Calculated properties

AlN(000-1) covered with H, reaction SiH2Cl2(g) + H* → SiH2Cl* + HCl(g) (exchange with a surface group; the molecule's Cl atom bonds to the surface group's H atom, and the rest of the molecule stays on the surface) at a surface N atom, H on three of every four top atoms, 1.00 nm² cell by RPBE//r²SCAN+rVV10 (remark: not checked against measurements) → E(pre-reaction complex) − E(surface) − E(gas-phase reactant) -0.43 eV, energy of the separated products relative to the separated reactants 0.70 eV, energy of the adsorbed products relative to the separated reactants, prior to desorption 0.74 eV, gaseous product desorption energy -0.04 eV
clean rutile SnO2(110) slab, ordered monolayer of the carboxylic acid C5H10O2 (R-COOH → RCOO* + H*, R = butyl, H* on a surface anion) by rev-vdW-DF2 (remark: not checked against measurements; sensitive to the slab's thickness; a small difference, which magnifies errors; at one density or more, not every molecule is bonded to the surface; at one density or more, protons moved, so the layer isn't quite the equation's product) → differential reaction energy per molecule from 3.11 to 4.66 molecules/nm² (negative = favorable) -1.0 eV
a-InGaZnO (In:Ga:Zn = 3:1:2), O atom (bonded to 3 In and 1 Ga; 2.69 Å from the defect) at an O vacancy with one H 2.1 Å away (charge -1; as H on metal; the missing O was bonded to 3 In; the metals nearest to the vacant site are In at 1.8 Å, In at 2.1 Å, In at 2.5 Å, In at 3.7 Å and In at 3.7 Å) by HSE06 on r²SCAN geometries (remark: such values missed their lab check; a learned potential made the glass; the structure isn't a minimum in HSE06; it may ionize in a larger cell; metals trap two of the electrons, and in HSE06 such forms are almost never as stable as charge +1) → ¹⁷O quadrupolar coupling constant C_Q 2.79 MHz
zinc-blende gallium arsenide (F-43m), substitutional Ir on the Ga site (IrGa), charge state 0, 1×10²⁰ defects per cm³ by PBEsol (partly with r²SCAN force constants) + T-matrix and Boltzmann transport (remark: the same calculation in r2SCAN missed its lab check; rough, as its electronic state depends on the k-points; the force constants are rough; sensitive to a small gap between the defect's levels) → average inverse relaxation time for phonon-defect scattering at 0.5 THz (mass term only) 0.047 ns⁻¹, average inverse relaxation time for phonon-defect scattering at 1 THz (mass term only) 1.5 ns⁻¹, average inverse relaxation time for phonon-defect scattering at 1.5 THz (mass term only) 47 ns⁻¹, average inverse relaxation time for phonon-defect scattering at 2 THz (mass term only) 39 ns⁻¹, average inverse relaxation time for phonon-defect scattering at 3 THz (mass term only) 22 ns⁻¹, average inverse relaxation time for phonon-defect scattering at 4 THz (mass term only) 13 ns⁻¹
unsupported 6-cation-layer (010) slab cleaved from ferroelectric o-ZrO2 (Pca21), bulk P along [001], HF surface density of 1 per 27 Å² on each of the two faces by HSE06 on r²SCAN+rVV10 geometries (remark: not checked against measurements; the bare film is only metastable) → energy of adsorption on the initially bare film, per HF (negative when energetically favoured) -2.177 eV
the reaction Cu(dmap)2* → Cu(CH3N(CH2)CH2CH(CH3)O)(dmap)* + H* on Al/Cu-terminated θ-CuAl2(101), dmap: 1-dimethylamino-2-propoxide by RPBE//rev-vdW-DF2 (remark: a bond is so stretched that an adsorbate may be little more than its pieces; it probably has a faster way to split) → forward activation barrier from the adsorbed reactant 2.42 eV
clean MgO(100), etch step SF4(g) → F (on 1 Mg) + SF3 (on 2 Mg and 1 O), with the surface's Mg-O parted (SF4 breaking its S-F bond), in-plane cell area of 1.41 nm² by HSE06-D3(BJ)//r²SCAN+rVV10 → calculated E_gap (thin slab, incl. surface states, before reaction) 4.87 eV, pre-reaction highest occupied energy level of the slab with respect to vacuum -6.11 eV, energy of the lowest unoccupied state of the initial slab, referenced to vacuum -1.24 eV, calculated band gap of the thin slab with adsorbed products, including surface states 4.82 eV
GaAlSb2 (P-4m2), Ca on Al's site, an ordered alloy by DD-RSH-CAM (remark: spin-orbit coupling matters here, and is left out; may be too deep; this method missed its lab check) → acceptor level (−1/0) above Ev 0.20 eV, acceptor level (−1/0) below Ec 0.96 eV
zircon-type hafnium silicate, Y-F pair (YHf–FO), charge 0, atom: F with 1 Si at 1.66 Å, 1 Y at 2.32 Å and 1 Hf at 2.47 Å, part of the defect by PBEsol ΔSCF on r²SCAN geometries (remark: such values missed their lab check, which had only other elements) → F 1s core-level shift with respect to F_O in the +1 charge state -0.33 eV
Bi_5 cluster on monolayer MoSe2, minimum-energy configuration found, non-reacted with the surface by rev-vdW-DF2 (remark: the same calculation in r2SCAN+rVV10 missed its lab check) → energy per atom to break the cluster up completely into isolated adatoms on the surface 1.89 eV, adatom detachment energy (one atom, final state an isolated adatom) 1.44 eV, per-atom atomisation energy of the adsorbed cluster into gas-phase atoms, leaving the clean slab 2.30 eV, E_3 + E_2 − EN (adsorbed clusters, N the total number of atoms) 2.12 eV
a-InGaZnO (In:Ga:Zn = 2:1:1), O atom (neighbours In at 2.10 Å (which has 6 O), In at 2.22 Å (4 O), In at 2.32 Å (6 O), In at 2.36 Å (6 O); 2.91 Å from the defect) at an O vacancy with one H 2.4 Å away (charge 0; as H on metal; the missing O was bonded to 1 In and 2 Ga; the metals nearest to the vacant site are In at 1.8 Å, In at 2.4 Å, Ga at 2.6 Å, Zn at 3.0 Å and Ga at 3.5 Å) by LAK on r²SCAN geometries (remark: a learned potential made the glass; this form is never the stable one in HSE06) → local s spin magnetization inside the PAW sphere 0.008 electrons, p-orbital spin population in the atom's PAW sphere 0.122 electrons
TiI4(g) + 6 SiH2Cl2(g) → TiSi2(s) + 4 SiHCl3(g) + 2 H2(g) + 4 HI(g) by ωB97M(2) with measured sublimation enthalpies and rev-vdW-DF2's formation energy of the solid (remark: the same calculation in ωB97M-V missed its lab check) → ΔrH(298 K) 1.94 eV
interstitial H near the amorphous SiO2/β-Ga2O3(010) interface, 3.4 Å inside a-SiO2 from interface 1, coordinated by 1 O (q = +1) or 1 Si (q = -1) by TASK (remark: one site in one model; shallow levels aren't counted; its depth differs with its charge) → stable charge with the Fermi level at the VBM of β-Ga2O3 1 e, stable charge state q for EF at conduction-band minimum of β-Ga2O3 -1 e
acetic acid adsorbed on amorphous Si3N4 with 4.3 F and 4.3 NH per nm², coverage 0.86 per nm², reacted: split into C2H3O2 (on Si) and H (on N), 1 O-H bond opened by HSE06-D3//r²SCAN+rVV10 (remark: not checked against measurements; one small patch, and a learned potential made the glass; the surface is metastable, as it has a lower form; other products may be lower) → energy of reactive adsorption from the gas phase, negative for exothermic adsorption -0.96 eV
Cu on Si's site near the interface of pseudomorphic Si0.75Ge0.25 on Si(001), 2.0 Å into the Si from interface 1, at a site bonded to 4 Si by HSE (remark: one site in one model) → -1/-2 CTL with respect to the VBM of Si 0.95 eV, EC − Et (-1/-2, Si) 0.18 eV
rutile (titanium dioxide), substitutional Re on the Ti site (ReTi), net magnetization 1 μB (q = +2), 2 μB (q = +1), metastable geometry for q = +1 by r²SCAN (remark: depends on the cell's size) → generalized coordinate change ΔQ, charge states +2/+1 1.43 amu^½ Å, largest atomic displacement between the +2 and +1 charge states 0.07 Å
Y,Nb-codoped polar orthorhombic ZrO2 (Pca2₁) with 6.25% Y and 6.25% Nb on the cation sites, epitaxially strained to the (001) plane of the polar phase at +2% biaxial strain, in its own lowest-energy orientation, single Zr28Y2Nb2O64 SQS by r²SCAN+rVV10 → Bader charge of Y (average) 2.26 e, Bader charge of Zr (average) 2.69 e, Bader charge of Nb (average) 2.87 e, Bader charge of O (average) -1.34 e
heavily doped InSb (F-43m) with 3.12% substitution of In by Be ([Be] = 4.5×10²⁰ cm⁻³), periodically arranged neutral impurities, cell dimensions from r2SCAN+rVV10 for the undoped crystal, no spin-orbit interaction by r²SCAN (remark: the same calculation in HSE06 missed its lab check) → optical band gap widening of the undoped host with the same number of holes in the rigid-band model 0.404 eV, conductivity effective mass of the undoped host with the same number of holes in the rigid-band model 0.375 m₀, unscreened plasma frequency ħω_p (rigid-band model of the undoped host, same hole density) 1.29 eV
ZnTe (F-43m) with Ga on 1.56% of the Zn sites (2.8×10²⁰ cm⁻³), periodic array of neutral dopants, at the undoped r2SCAN+rVV10 lattice, site symmetry -43m by r²SCAN (remark: not checked against measurements) → average Ga nearest-neighbor distance 2.758 Å, magnitude of the Ga off-centring from the lattice site 0.00 Å, M_tot per dopant 0.93 μ_B, average first-nearest-neighbor (1NN) distance at the host site prior to substitution 2.633 Å
gaseous ZnH(NEtMe), name: (ethylmethylamido)hydridozinc by binary-encounter-Bethe (BEB) theory on G0W0 levels//ωB97X-D3(BJ) (remark: not checked against measurements) → total ionisation cross section σ_ion for 8 eV electrons 0.0178 Å², total ionisation cross section σ_ion for 10 eV electrons 0.389 Å², total ionisation cross section σ_ion for 12 eV electrons 0.861 Å², total ionisation cross section σ_ion for 15 eV electrons 2.30 Å², total ionisation cross section σ_ion for 20 eV electrons 5.34 Å², total ionisation cross section σ_ion for 30 eV electrons 9.82 Å²
hydroxylated monoclinic HfO2(-111) surface bearing 2.3 terminal OH and 2.3 bridging OH per nm², reaction O-H* + SiH(NMe2)3 → O-SiH(NMe2)2* + HNMe2 (first ligand exchange), simulation cell of area 1.31 nm² by r²SCAN+rVV10 (remark: not checked against measurements; other bonds change too) → energy of the separated products relative to the separated reactants -1.18 eV
clean Cu(110) surface after addition of 5.6 Cl/nm², recoil ejection of Cl from the surface, PKA: outermost Cl with 2 Cl–Cu bonds to the surface, E_PKA = 4.052 eV, direction: outward normal, cell: 0.72 nm², temperature: 0 K, one trajectory by r²SCAN molecular dynamics → maximum force opposing ejection of the Cl atom 2.27 eV/Å, outward normal displacement of Cl at peak force 0.67 Å, emission angle with respect to the normal at the moment the chlorine escapes the surface 0 deg, kinetic energy of the outgoing chlorine atom transverse to the surface normal as it comes free 0.00 eV, Ek(slab) when the Cl gets clear of the surface 0.10 eV, largest displacement of any substrate atom when the chlorine atom breaks free of the surface 0.18 Å
monoclinic HfO2, space group P21/c, doped with magnesium (6.25% of cation sites) and containing 3.12% compensating oxygen vacancies, epitaxially strained to the (111) plane of the polar phase at -2% biaxial strain, in its own lowest-energy orientation, single Hf30Mg2O62 SQS by r²SCAN+rVV10 (remark: the monoclinic phase is strongly distorted) → unit-cell volume per cation site 33.83 Å3, mean in-plane stress (tensile positive) -1.9 GPa
gaseous Hf(C17H29)(C7H7) (C17H29 has SMILES CC(C)(C)c1cc(C(C)(C)C)[c-](C(C)(C)C)c1, C7H7 has SMILES C1=CC=C[CH-]C=C1), from the P21/c structure with 4 formula units per primitive unit cell, hypothetical, modelled on the Zr analogue's crystal packing by rev-vdW-DF2 → magnitude of the molecular dipole 2.82 D, d_avg(Hf–C) 2.382 Å
low-cristobalite SiO2(101) (single-silanol coverage: 4.9 nm⁻²), band of the rock of CH3 bonded to O (4 modes per cell) at the reacting site after the step O-Hf(OMe)3* + H2S → O-Hf(OMe)2(SH)* + MeOH (earlier: Hf(OMe)4 monomer binds at O-H and loses OMe as MeOH), simulation cell of 1.6 nm² by GGA-PBEsol (remark: not checked against measurements; the product may have lower forms) → out-of-plane IR intensity per cell 69 km/mol
originally adsorbate-free Si(100) with buckled dimer rows in p(2×2) order, with 8.5 I nm⁻² added by adsorption, reaction 1/2 I2(g) → I(surface), cell area 1.18 nm² by RPA@PBEsol//r²SCAN+rVV10 (remark: r2SCAN+rVV10 missed its lab check on metals; a rebuilt layer, which a real surface needn't reach) → mean energy of reaction for building up this coverage from zero -1.35 eV
amorphous Ga-Zn mixed oxide with a molar Ga-to-Zn ratio of 2:1, O atom (bonded to 2 Ga and 1 Zn at 1.81 to 2.45 Å), quenched structure 6, no defects by r²SCAN with semicore states (remark: such values missed their lab check; a learned potential made the glass) → ¹⁷O quadrupolar coupling constant C_Q 4.38 MHz
the gas-phase oxygen transfer RuCl4 + N2O → RuOCl4 + N2 by ωB97X-D3(BJ) (remark: a ground state's spin is unsure) → reaction entropy ΔSr (298 K, 1 bar) -18.3 J/(mol K), vibrational zero-point term in ΔrH -3.3 kJ/mol
amorphous In-Ga mixed oxide with a molar In-to-Ga ratio of 3:1, O atom (bonded to 3 In and 1 Ga; 3.84 Å from the defect) at interstitial H (charge -1; as a hydroxyl; nearest metals In at 2.4 Å, In at 2.6 Å, In at 2.8 Å, In at 2.8 Å and In at 3.5 Å) by r²SCAN (remark: such values missed their lab check; a learned potential made the glass; it may ionize in a larger cell; metals trap two of the electrons, and in HSE06 such forms are almost never as stable as charge +1; includes a lasting rearrangement of the glass) → ¹⁷O quadrupolar coupling constant C_Q 2.05 MHz, electric field gradient asymmetry parameter 0.73
perovskite-type KNbO3, (110) epitaxial film at a biaxial misfit strain of +2%, P1 phase, pseudocubic axes chosen so that a ≤ b by GGA-PBEsol (remark: the same calculation in PBEsol on the r2SCAN+rVV10 structure missed its lab check; functionals give different space groups; one mode may be slightly unstable) → a-axis high-frequency permittivity ε∞ 5.48, high-frequency relative permittivity ε∞ in the b direction 5.40, high-frequency dielectric constant along c 5.02
V_In near the Al2O3/In-terminated InP(001) interface, at 0.2 Å into InP off interface 1, the cation-terminated InP (001) upper face bordering Al2O3, with bonds to 3 O and 2 P by TASK (remark: one site in one model; one charge is only metastable; includes a wider rearrangement of the stack; not converged with the cell's size; a charge may be bound only by the small cell; the same calculation in HSE06 missed its lab check) → trap energy ET − EV for the -1/-2 transition, with respect to the InP valence band -0.58 eV
beta-gallium oxide (C2/m), C-C pair (CO–CO), charge +1, spin 1/2, on the O site with 3 Ga at a mean 1.91 Å and the O site with 3 Ga at a mean 1.91 Å, about Ci symmetry, nucleus: O with 4 Ga at 1.90 to 2.11 Å, 3.18 Å from the atom with the most spin, mean of 2 alike by r²SCAN on HSE06 geometries (remark: in a test radical the isotropic part was over 25% off the all-electron value) → ¹⁷O A_iso -11.7 MHz, ¹⁷O dipolar hyperfine coupling T (A∥ = a_iso + 2T) -2.42 MHz